ωB97M-V//ωB97X-D3(BJ) predicts that the gas-phase dissociation Ta(O)H(OiPr)2⁺ (rearranged) → TaO(OiPr)2⁺ + H (remark: not checked against measurements) has a dissociation energy (T = 0 K) of 3.33 eV.
LAK on r2SCAN geometries predicts that an In atom (bonded to 5 O; 3.90 Å from the defect) at interstitial H (charge +1; as a hydroxyl; nearest metals Zn at 2.4 Å, In at 2.7 Å, In at 2.9 Å, In at 2.9 Å and In at 2.9 Å) in amorphous In-Ga-Zn oxide (In:Ga:Zn = 5:1:3) (remark: such values missed their lab check, which had only other elements; a learned potential made the glass; includes a lasting rearrangement of the glass) has a ¹¹⁵In quadrupole coupling C_Q (eQV_zz/h) of -301 MHz.
r2SCAN+rVV10 gives the reaction ZrCl2* + 2 F* → Zr vacancy + ZrF2Cl2(g) at a top Zr atom (originally bonded to already come out onto the surface, 6.4 Å from its site, and has 6 F) on fluorinated monoclinic ZrO2(-111), with 18.0 F per nm² (in a rebuilt form of the surface, 1.33 nm² cell) (remark: not checked against measurements; the surface has many rebuilt forms, and lower ones may exist; the surface is metastable, as it has a lower form) an E_des of the etch product of 2.45 eV.
DFT-HSE06 gives the vacancy-phosphorus pair (V(O)–P(Si)) in α-quartz silicon(IV) oxide (total spin moment of 0 μB in the +3 charge state and 1 μB in the +2 charge state, with a metastable structure in the +3 charge state) (remark: the pair isn't bound at some charges; an unsure charge correction) a configuration-coordinate difference ΔQ between the q = +3 and q = +2 equilibrium geometries of 4.05 amu^½ Å and a largest shift in atomic position between the relaxed +3 and +2 charge states of 0.56 Å.
binary-encounter-Bethe (BEB) theory on Hartree-Fock orbitals with an ωB97M-V threshold predicts that gaseous Ta(NtBu)(OH) (name: (tert-butylimido)(hydroxo)tantalum) (remark: not checked against measurements; Hartree-Fock's electronic state may differ from DFT's; spin-contaminated) has a kiz (Maxwellian, Te = 2 eV) of 1.5e-15 m³/s, a kiz (Maxwellian, Te = 3 eV) of 7.5e-15 m³/s, a kiz (Maxwellian, Te = 5 eV) of 3.5e-14 m³/s and a kiz (Maxwellian, Te = 10 eV) of 1.5e-13 m³/s.
r2SCAN-D4//ωB97X-D3(BJ) predicts that the prereactive complex in the gas-phase abstraction reaction of GaF3 with CH3 forming GaF2 and CH3F (spin multiplicity 2) (remark: not checked against measurements) has an enthalpy at 298 K with respect to the infinitely separated reactants of -57.3 kJ mol⁻¹.
HSE06 on r2SCAN geometries predicts that an In atom (neighbours O at 2.12, 2.15, 2.15, 2.17 and 2.34 Å; nearest metal In at 3.13 Å; 2.12 Å from the defect) with the most spin in its sphere at an O vacancy (charge +1; the missing O was bonded to 3 In and 1 Zn; nearest metals In at 2.1 Å, In at 2.3 Å, Zn at 2.6 Å, In at 2.7 Å and Zn at 2.9 Å) in amorphous phase of In-Ga-Zn-O with 3:1:1 cation stoichiometry (remark: not checked against measurements; a learned potential made the glass; it may ionize in a larger cell; this method's Ga and In couplings were 30 to 70% too small in two measured radicals; the isotropic part lacks core polarization; this form is never the stable one in HSE06) has an a_iso(¹¹⁵In) of 1590 MHz, an A_min(¹¹⁵In) (hyperfine principal value of smallest magnitude) of 1555 MHz, a middle eigenvalue of the In-115 hyperfine matrix (ordered by magnitude) of 1557 MHz and a principal hyperfine parameter Aii of ¹¹⁵In (largest in magnitude) of 1659 MHz.
rev-vdW-DF2 predicts that OH adlayer on the Ni/Si-terminated NiSi(111) surface (simulation cell of 1.16 nm² in the surface plane) has a work function of the adsorbate-covered surface at 6.9 per nm² of 4.97 eV, a Δq_Bader per adsorbate (mean, negative for electron gain) at 6.9 nm⁻² of -0.80 e, a work function of the adsorbate-covered surface at 8.6 per nm² of 5.24 eV, a Δq_Bader per adsorbate (mean, negative for electron gain) at 8.6 nm⁻² of -0.79 e, a work function of the adsorbate-covered surface at 10.4 per nm² of 5.28 eV and a Δq_Bader per adsorbate (mean, negative for electron gain) at 10.4 nm⁻² of -0.79 e.
harmonic transition-state theory on RPBE//rev-vdW-DF2 gives the O-transfer step from adsorbed CFO to the Rh(111) surface, CFO* → CF* + O* a log10 of the forward rate constant in s⁻¹ at 200 °C of -5.0, a log10 of the forward rate constant in s⁻¹ at 300 °C of -2.0, a log10 of the forward rate constant in s⁻¹ at 400 °C of 0.2 and a log10 kb (s⁻¹ per site, unit coverages) at 300 °C of -2.3.
LAK + Boltzmann transport with a constant mean free path predicts that Ga10La2Ni (space group I4/mmm) (crystal structure from r2SCAN) (remark: not checked against measurements) has an orbital magnetoresistance with the field perpendicular to the current (three-axis average, field × mean free path = 100 T nm) of 9.5 %, an orbital magnetoresistance with the field perpendicular to the current (three-axis average, field × mean free path = 1000 T nm) of 220 %, an orbital magnetoresistance with field parallel to current (average of three axes, B times mean free path = 100 T nm) of 4.5 % and an orbital magnetoresistance with field parallel to current (average of three axes, B times mean free path = 1000 T nm) of 37 %.
DFT-HSE06 gives Pd_S in free-standing monolayer 2H-MoS2 (remark: a hybrid suits the metal reservoir poorly; a lower bound, as the guest's own compounds aren't counted; not checked against measurements) a ΔEf, neutral charge state, Mo-rich, Pd supplied by fcc Pd of 0.92 eV and a ΔEf, neutral charge state, S-rich, Pd supplied by fcc Pd of 2.38 eV.
HSE06 on r2SCAN geometries predicts that a Ga atom (neighbours O at 1.87, 1.88 and 1.97 Å; nearest metal Ga at 2.63 Å; 1.12 Å from the defect) with the most spin in its sphere at an O vacancy (charge +1; the missing O was bonded to 2 Ga and 1 Zn; nearest metals Ga at 1.1 Å, Ga at 2.1 Å, Zn at 2.4 Å, Zn at 3.1 Å and Zn at 3.6 Å) in amorphous In-Ga-Zn oxide (In:Ga:Zn = 1:3:6) (remark: not checked against measurements; a learned potential made the glass; this method's Ga and In couplings were 30 to 70% too small in two measured radicals; the isotropic part lacks core polarization; this form is never the stable one in HSE06) has an isotropic average Tr(A)/3 of the ⁶⁹Ga hyperfine tensor of 986 MHz, a smallest-magnitude principal value of the ⁶⁹Ga hyperfine tensor of 919 MHz, an intermediate-magnitude principal component of the gallium-69 hyperfine interaction of 925 MHz and a principal ⁶⁹Ga hyperfine coupling constant of largest magnitude of 1114 MHz.
CCSD(T)//ωB97X-D3(BJ) predicts that gaseous PH2(NEt2) (name: (diethylamino)phosphine) (remark: not checked against measurements) has an ionization energy without geometry relaxation of 8.53 eV and an adiabatic IE of 7.67 eV.
PBEsol on rescaled r2SCAN geometries predicts that an isolated 3.1 nm thick (111) slab of copper (space group Fm-3m) (15-layer slab) (remark: not checked against measurements) has an energy per atom relative to the bulk crystal at 0 K of 0.074 eV per atom and an excess energy per unit nominal surface area at 0 K of 1.62 J m-2.
transition-state theory on r2SCAN+rVV10 predicts that the reaction [C6H6N]* + Hf(NMe2)4 → NMe2* + [C6H6N]Hf(NMe2)3 (Hf(NMe2)4 = tetrakis(dimethylamido)hafnium) at a full inhibitor layer of aniline (bound by aniline + OH* → C6H6N* + H2O; 3.6 per nm²), less one molecule per cell, on OH-covered wurtzite CoO(0001) (5.7 bridging OH/nm²) as a model for the native oxide on Co (surface cell area 1.40 nm², p = 10 Pa) (remark: not checked against measurements; a higher saddle may lie on the way; from a constrained structure, not a true saddle; in the adsorbed product the ligand only bridges to the surface; the products lie above the transition state; the top may be a constrained point on the way into the layer; with estimated vibrations) has a log10(r_net / s⁻¹) per site at 150 °C, competing reactions neglected of 1.1, a log10(r_net / s⁻¹) per site at 250 °C, competing reactions neglected of 0.8 and a log10(r_net / s⁻¹) per site at 350 °C, competing reactions neglected of 0.2.
optB88-vdW//rev-vdW-DF2 gives CH2C(C)CH2(ads) on β-Mo2N(001) (Mo/N-term.) (remark: the same calculation in rev-vdW-DF2 missed its lab check) a formation energy (reference species: CH4(g), H2(g)) of 2.65 eV.